| crystal | symmetry | case | theory | remark | result |
|---|---|---|---|---|---|
| W(110) (clean surface) | - | C atom (in C5O5W; bonded to O and W; one of 3 alike) of reacted W(CO)6 (split into C5O5W (on W) and CO (on W)), adsorbate coverage of 0.88 per nm² | RPBE ΔSCF on r2SCAN+rVV10 geometries | its lab check passed, but had no case like this; other products may be lower | core-level C 1s binding energy (from the Fermi level, calibrated to one measured line) 285.77 eV |
| β-Si3N4 | P63/m | interstitial C, charge +1, C1 symmetry, local vibrational mode: the highest of 2, mainly a stretch of N-C | DFT-r2SCAN | - | share of the mode's kinetic energy (on the defect's C) 0.59; share of the mode's kinetic energy (on an N 1.36 Å from the defect's C) 0.37; angle of the motion from the c axis (for the defect's C) 67 degrees |
| fluorinated w-ZnO(10-10) (11.9 F/nm²) | - | reaction Zn* + 2 F* + 2 Hdmae(g) → Zn vacancy + Zn(dmae)2(g) + 2 HF(g) (dmae = 2-dimethylaminoethoxide) at a top Zn atom (originally bonded to 4 F and 1 O), cell area 1.34 nm² | ωB97M-V//r2SCAN+rVV10 | r2SCAN+rVV10 missed its lab check on which materials etch; the surface is metastable, as it has a lower form | overall reaction energy per atom removed 2.32 eV |
| the reaction Ta(NH)F4* → TaNF4* + H* on N-terminated ε-TaN(10-11) | - | - | rev-vdW-DF2 | - | N-H distance in the transition state (breaking bond) 1.42 Å; magnitude of the transition state's imaginary frequency (rigid slab) 1367 cm-1; net Bader charge on the adsorbate in the transition state -1.46 e; zero-point correction to the forward barrier -0.19 eV |
| TiO<sub>2</sub> in its rutile form | - | (100) film at +0.5% biaxial strain, space group Pnnm, the ideal rutile cell's axes | DFT (LDA) | not checked against measurements | lattice constant a 4.521 Å; lattice constant b 4.574 Å; lattice constant c 2.934 Å; volume per formula unit 30.34 Å³ |
| dried amorphous SiO2, with strained, exposed Si and 1.4 free OH per nm² | - | reaction GeCl4 → GeCl3* + Cl* (opening one of the surface's Si-O bonds), 1.45 nm² cell | r2SCAN+rVV10 | one patch of a glass that a learned potential made; the slab has a lower form | Ge-O distance at the transition state (a bond that the reaction forms) 2.25 Å; Cl-Si distance at the transition state (a bond that the reaction forms) 2.30 Å; Ge-Cl distance at the transition state (a bond that the reaction breaks) 2.25 Å; O-Si distance at the transition state (a bond that the reaction breaks) 1.84 Å; lower bound on the transition state's imaginary frequency 68 cm-1 |
| bare Mo(110) slab | - | reaction benzotriazole → C6H4N3* + H* (by C-H scission), supercell area of 1.12 nm² | r2SCAN+rVV10 | - | Bader charge of the reacting Mo atom at the transition state 0.27 e; Bader charge of the reacting C atom at the transition state -0.37 e; Bader charge of the reacting H atom at the transition state -0.12 e |
| 4H-silicon carbide | P6<sub>3</sub>mc, no. 186 | Br<sub>C</sub> center, 4H phase, 1×10²⁰ cm⁻³ defects on C h sites, charge state +3, without free-carrier scattering | HSE06 (partly with r2SCAN force constants) + T-matrix and Boltzmann transport | the same calculation in r2SCAN missed its lab check on dopants that give free carriers; the defect's scattering is probably a little low; from a small supercell, whose images affect the defect strongly | mean phonon-defect scattering rate (2 THz) 0.70 ns⁻¹; mean phonon-defect scattering rate (3 THz) 5.7 ns⁻¹; mean phonon-defect scattering rate (4 THz) 54 ns⁻¹; mean phonon-defect scattering rate (6 THz) 180 ns⁻¹; mean phonon-defect scattering rate (8 THz) 110 ns⁻¹; mean phonon-defect scattering rate (12 THz) 100 ns⁻¹ |
| the reaction Ru(chd)(CO)2* → Ru(chd)(CO)* + CO* on Al-terminated RuAl(100) | - | chd: 1,3-cyclohexadiene | rev-vdW-DF2 | - | Ru-C distance in the transition state (breaking bond) 3.11 Å; magnitude of the transition state's imaginary frequency (rigid slab) 102 cm-1; net Bader charge on the adsorbate in the transition state -2.85 e; zero-point correction to the forward barrier -0.07 eV |
| P substituting for Si at the coincidence interface of tetragonal MoSi2(110) with Si-terminated 3C-SiC(111) | - | most energetically favourable site, 1 impurity atom per 0.71 nm², cell matching 4:9, misorientation 0.1°, strain on SiC -2%/-2.3% | DFT-r2SCAN | an idealized interface, with no sites tried inside the SiC | shortest P-Si distance from the solute 2.26 Å; shortest P-Mo distance from the solute 2.56 Å; Bader charge of the P solute -1.05 e; Hirshfeld magnetic moment of the P solute 0.00 μB; Voronoi volume of the P solute 14.4 Å³ |
| IrCp(CO)2 adsorbed on Ir(111) | - | - | detailed balance with unit sticking on RPBE//rev-vdW-DF2 | the same calculation in rev-vdW-DF2 missed its lab check on binding energies | log10 of the desorption rate constant in s⁻¹ (200 °C) 4.8; log10 of the desorption rate constant in s⁻¹ (300 °C) 7.3; log10 of the desorption rate constant in s⁻¹ (400 °C) 9.1 |
| hydrogenated amorphous silicon nitride (SiN:H) with 20% H (modelled as Si44N62H26) | - | one Ar atom, at one cell's lowest site, centred 2.19 Å from the nearest atom of the undisturbed glass, closest contact Ar to H 2.46 Å | rev-vdW-DF2 on r2SCAN+rVV10 geometries | not checked against measurements; the glass is a bond-switching model | solution energy (from the free gas, negative if bound) 0.30 eV |
| amorphous In-Ga-Zn oxide (In:Ga:Zn = 3:1:1) | - | Zn atom (bonded to 3 O; to 4 O without the defect; 2.06 Å from the defect) at an O vacancy (charge 0; the missing O was bonded to 2 In and 2 Zn; nearest metals In at 1.8 Å, Zn at 2.0 Å, Zn at 2.1 Å, In at 2.4 Å and Zn at 3.2 Å) | DFT-r2SCAN | not checked against measurements; a learned potential made the glass; with the core hole its sign may differ | initial-state Zn 1s binding-energy shift (relative to its element's mean in the defect-free film) 0.54 eV; initial-state Zn 1s binding-energy shift (relative to the same atom without the defect) 0.61 eV |
| aqueous conversion of [Cu(H2O)6]²⁺ (octahedral, doublet) to [Cu(H2O)4]²⁺ (square planar, doublet) | - | reaction balanced with liquid water | r2SCAN-D4/SMD//B3LYP-D4 with no outer waters | not checked against measurements | standard Gibbs energy change at 25 °C 35.6 kJ/mol |
| ruthenium monosilicide | Pm-3m, no. 221 | substitutional H (H_Si) in the off-centre configuration | r2SCAN + defect scattering theory | not checked against measurements; may not be converged with the cell's size | residual resistivity in the dilute limit 7.05 μΩ cm per at.% |
| the Σ7 (111) twist grain boundary in diamond-cubic Ge | - | - | DFT-r2SCAN | from thin grains and few k-points, so it can be tenths of an eV off; may depend on the cell's size | calculated band gap 0.31 eV |
| loss of one H atom from adsorbed SiHCl to the Si/Ti-terminated Ti<sub>5</sub>Si<sub>3</sub>(0001) surface, leaving SiCl* and H* | - | - | rev-vdW-DF2 | this method missed its lab check; the program warned about an electronic state; the barrier may be too low, as DFT didn't follow the whole path | activation barrier from the adsorbed reactant 0.72 eV |
| an SnS-type monolayer of SnS | - | at -1% biaxial strain, in a form with no polar shift, on the polar form's lattice | DFT (LDA) | not checked against measurements; it has no polar well | energy relative to the polar form 0.03 meV per 4-atom cell |
| amorphous oxide of In and Zn in the atomic ratio 1:3 | - | O atom (bonded to 3 In and 1 Zn; 3.25 Å from the defect) at an O vacancy (charge 0; the missing O was bonded to 2 In and 2 Zn; nearest metals In at 1.7 Å, Zn at 2.3 Å, In at 2.5 Å, Zn at 2.6 Å and Zn at 3.1 Å) | DFT-r2SCAN | not checked against measurements; a learned potential made the glass; it may ionize in a larger cell; includes a lasting rearrangement of the glass; with the core hole its sign may differ | initial-state O 1s binding-energy shift (relative to its element's mean in the defect-free film) -0.27 eV; initial-state O 1s binding-energy shift (relative to the same atom without the defect) -0.13 eV |
| boron nitride | F-43m, no. 216 | B<sub>i</sub> center, ground-state configuration in each charge state | DFT-r2SCAN | not checked against measurements | lowest principal value of the elastic dipole (positive if it expands the crystal) (charge +1, Fermi level at the valence band top) 19.0 eV; middle principal value of the elastic dipole (positive if it expands the crystal) (charge +1, Fermi level at the valence band top) 19.0 eV; highest principal value of the elastic dipole (positive if it expands the crystal) (charge +1, Fermi level at the valence band top) 44.7 eV |
| HCN adsorbed on Ni/Si-terminated NiSi(111) | - | - | rev-vdW-DF2 | this method missed its lab check | adsorption energy (negative if bound) -2.14 eV; formation energy (against CH4(g), NH3(g) and H2(g)) 1.08 eV |
| 6-cation-layer rutile (P42/mnm) SnO<sub>2</sub>(101) slab in vacuum | - | 2 F in place of one O, substitution density 1 per 27 Å² on each surface | r2SCAN+rVV10 | not checked against measurements | spacing between cation layers 1 and 2 (counted from the surface, mean of both faces) 2.631 Å; spacing between cation layers 2 and 3 (counted from the surface, mean of both faces) 2.661 Å; spacing between cation layers 3 and 4 (counted from the surface, mean of both faces) 2.651 Å |
| gas-phase dissociation SiH2(vinyl)⁻ → SiH(vinyl)⁻ + H | - | - | ωB97M-V//ωB97X-D3(BJ) | not checked against measurements | dissociation energy at 0 K 3.18 eV |
| gas-phase ion-pair formation e⁻ + SeH(SMe) → Se(SMe)⁺ + H⁻ + e⁻ | - | - | ωB97M-V//ωB97X-D3(BJ) | not checked against measurements | thermochemical threshold energy at 0 K 10.50 eV |